A neutral Ti interstitial in ScHf2Zr4Ti (P4/mmm) (32-atom cell) was studied in GGA-PBEsol, where its density of states within about 0.4 eV of the Fermi level equals 1.389 states/eV per atom.
A neutral missing lanthanum atom (next to 1 As, 2 Ge and 3 Te) in La<sub>6</sub>Ge<sub>2</sub>AsTe<sub>3</sub> (P-1) (periodic cell with 36 atoms) was studied in r²SCAN, where its density of states within about 0.4 eV of the Fermi level equals 0.272 states/eV per atom.
A (11-20) slab of TiNb<sub>3</sub>C<sub>3</sub> (R3m) (slab thickness = 4.6 Å) was studied in GGA-PBEsol, where its surface energy equals 3.35 J/m2.
A (010) slab of Fe<sub>6</sub>PdNi<sub>5</sub> (Cmmm) (slab thickness = 5.3 Å) was studied in GGA-PBEsol, where its net moment equals 1.71 μB/atom.
Within optPBE-vdW, a neutral Pt-on-Ag antisite in HfPt6Ag (P4/mmm) (32-atom cell, from the pure elements) (remark: doubtful: it includes the strain energy of another functional's geometry) is found to have a defect formation energy of -0.01 eV.
Within r²SCAN, the (110) surface of TiPtCuAl (F-43m) (6.5 Å film) is found to have a mean distance to the nearest neighbour of 2.569 Å, a distance between the film's outermost nuclei of 4.376 Å and a shortest distance between two atoms of 2.494 Å.
Within BLYP, a (010) slab of Pb<sub>3</sub>S<sub>2</sub>Te (C2/c) (slab thickness = 6.5 Å) is found to have a work function of 4.21 eV.
Within PET-OMAD-S (machine-learned potential), W<sub>2</sub>IrRh<sub>5</sub> (Amm2) is found to have a bulk modulus of 304 GPa.
Within HSE, the (010) surface of BiVO4 (Pbcn) (5.9 Å film) is found to have a calculated band gap of 4.18 eV.
Within r²SCAN, a (10-10) slab of AgCuNiSn (R-3m) (slab thickness = 6.3 Å) is found to have a mean distance to the nearest neighbour of 2.554 Å, a distance between the film's outermost nuclei of 5.683 Å and a shortest distance between two atoms of 2.391 Å.
A sheet of HfSn2S6 (C2/m) (2 layers) was studied in LDA, where its ionization energy equals 6.72 eV.
The neutral hydrogen interstitial in CaPt<sub>4</sub>Ag (F-43m) (supercell size: 24 atoms, reference: pure elements) was studied in BEEF-vdW (remark: doubtful: it includes the strain energy of another functional's geometry), where its defect formation energy equals 0.71 eV.
Within GGA-PBEsol, a neutral missing rubidium atom in RbNaMg<sub>2</sub>P<sub>2</sub> (P4mm) (supercell size: 24 atoms, reference: pure elements) is found to have a defect formation energy of 2.20 eV.
Within HISS, a (001) slab of manganese disilicide (I4/mmm) (slab thickness = 7.3 Å) is found to have a density of states within about 0.2 eV of the Fermi level of 0.239 states/eV per atom, a spin polarisation near the Fermi level of -36.31 % and a largest spin moment on one atom of 2.998 μB.
A (010) slab of LaCoC (P2<sub>1</sub>/c) (slab thickness = 9.4 Å) was studied in HSE12s+SOC, where its density of states within about 0.2 eV of the Fermi level equals 0.233 states/eV per atom.
The (110) surface of TaNi2Al (Fm-3m) (8.4 Å film) was studied in SevenNet-l3i5 (machine-learned potential), where its surface energy equals 1.68 J/m2.
A sheet of FeCoPI (Pmm2) (2 layers) was studied in rev-vdW-DF2, where its density of states within about 0.2 eV of the Fermi level equals 0.621 states/eV per atom.
A neutral selenium self-interstitial in Ag<sub>2</sub>SnAsSe<sub>4</sub> (P1) (periodic cell with 32 atoms) was studied in HSE (remark: doubtful: the cells may differ in a second way, such as a distortion that only some of them made, so their differences needn't come from the stated change), where its density of states within about 0.4 eV of the Fermi level equals 0.186 states/eV per atom.
Within SG4, silver at the magnesium position in Ca<sub>2</sub>MgZn<sub>3</sub> (P6<sub>3</sub>/mmc) (1/6 substitution) is found to have a density of states within about 0.4 eV of the Fermi level of 0.537 states/eV per atom.
Within MACE-MPA-0 (machine-learned potential), Fe<sub>2</sub>Co<sub>2</sub>Ge (R-3m) is found to have an elastic constant C44 of 70.51 GPa, a Poisson's ratio (Hill average) of 0.332, a longitudinal speed of sound in a polycrystal of 6.033 km/s, a transverse speed of sound in a polycrystal of 3.026 km/s and an elastic Debye temperature of 444.3 K.
A (100) slab of Li<sub>2</sub>AgAsS<sub>4</sub> (I-42m) (slab thickness = 5.5 Å) was studied in HSE, where its calculated smallest direct gap equals 3.178 eV.
Within MS-PBEl, a neutral antimony-on-nickel antisite (site 2 of 3) in Ca<sub>2</sub>Ni<sub>4</sub>InSb<sub>3</sub> (P-4m2) (periodic cell with 30 atoms) is found to have a density of states within about 0.4 eV of the Fermi level of 0.454 states/eV per atom.
A film with its surfaces parallel to the (100) planes of HfMo<sub>2</sub>Ga<sub>2</sub> (≈10-Å-thick layer with the outermost Ga substituted by Al, indices in the ordered crystal's lattice basis) was studied in r²SCAN, where its density of states within about 0.2 eV of the Fermi level equals 0.641 states/eV per atom.
Within r²SCAN, hafnium at the copper position (site 1 of 2) in enargite-type copper(I) tetrathiophosphate (1/12 substitution) is found to have a calculated widest gap near the Fermi level of 0.320 eV and a calculated gap between filled and empty levels of 0.024 eV.
Within PET-OMAD-S (machine-learned potential), BaPdGe<sub>2</sub> (R-3m) is found to have a volume of 23.1 Å³/atom.
Within r²SCAN+rVV10, a nanosheet of α-tin(II) oxide (P4/nmm) (2-layer) is found to have an ionization energy of 4.74 eV. Experimentally, SnO (P4/nmm) has an ionisation energy of 4.65 eV (film, p-type, measured in air, photoelectron spectroscopy in air).
Within OFR2, Mg<sub>4</sub>RhPd<sub>2</sub>Ag (R-3m) is found to have a density of states within about 0.4 eV of the Fermi level of 0.400 states/eV per atom.
Within LDA, a neutral Zn vacancy (next to 2 Ni and 7 Zn) in NiZn6 (Cmcm) (28-atom cell) is found to have a density of states within about 0.4 eV of the Fermi level of 0.316 states/eV per atom.
The (001) surface of K2UO4 (I4/mmm) (19.8 Å film) was studied in LDA+U, where its electron affinity equals 1.13 eV.
A nanosheet of HfTaSnSe<sub>6</sub> (Cm) (number of layers: 1) was studied in rVV10, where its cleavage energy equals 0.40 J/m2.
A (10-10) slab of Sc<sub>2</sub>S (P6<sub>3</sub>/mmc) (slab thickness = 11.9 Å) was studied in PET-OMat-S (machine-learned potential), where its surface energy equals 1.14 J/m2.
Within r²SCAN, germanium at the silicon position in Ta<sub>2</sub>MoSi<sub>2</sub> (P4/mbm) (1/12 substitution) is found to have a density of states within about 0.4 eV of the Fermi level of 0.541 states/eV per atom.